Calculated properties

[r2SCAN] Mo-doped MgZnO2 (Pmc2₁) with 3.12% of the Mg sites replaced by Mo (6.6×10²⁰ cm⁻³), ordered alloy, periodic array of neutral dopants, at the undoped r2SCAN lattice, site symmetry 1, no spin-orbit coupling (remark: not checked against measurements; another form is close in energy, and other methods may prefer it): mean energy of the lowest majority-spin Mo d level in the conduction band (above the valence band edge) = 2.65 eV, bottom of the lowest majority-spin Mo d level in the conduction band (above the valence band edge) = 2.51 eV, top of the lowest majority-spin Mo d level in the conduction band (above the valence band edge) = 2.80 eV, filling of the lowest majority-spin Mo d level in the conduction band = 100 %, share on Mo of the lowest majority-spin Mo d level in the conduction band = 67 %